First-principles data

Mo₃V₂O₁₄ (space group Pmn2₁, no. 31) by r2SCAN+U => electronic permittivity 5.32, lowest optical vibration 34 cm⁻¹, highest vibration at Γ, with the longitudinal shift 1063 cm⁻¹, largest principal refractive index 2.55, largest principal Born charge of Mo 10.58 e
Ti₃HfCa₄Si₄O₂₀ (space group P1̄, no. 2) by PBE0 => electronic permittivity 3.61, lowest optical vibration at Γ -165 cm⁻¹, highest vibration at Γ, with the longitudinal shift 1041 cm⁻¹
WTiO₅ (space group Cm, no. 8) by r2SCAN+U => electronic permittivity 4.71, lowest optical vibration at Γ 95 cm⁻¹, highest vibration at Γ, with the longitudinal shift 1021 cm⁻¹, lowest polar vibration 95 cm⁻¹, static birefringence 3.47
VNbO₅ (space group P4/n, no. 85) by r2SCAN+U => electronic permittivity 5.03, lowest optical vibration at Γ 87 cm⁻¹, highest vibration at Γ, with the longitudinal shift 1026 cm⁻¹, lowest polar vibration 181 cm⁻¹, static birefringence 2.82